DFT results

Crystal  Space group  Case  Theory  Calculated band gap E$_g$ [eV]
Rh5CuAl6  Immm  (001) surface, 12.8 Å film  HSE06 hybrid DFT  0.0
monoclinic ScBiS$_2$  #15  -  HSEsol  0.0
orthorhombic Ti$_3$Sn  #63  -  vdW-DF-C09  0.0
monoclinic CaZrP$_2$O$_8$  #12  -  BEEF-vdW  3.8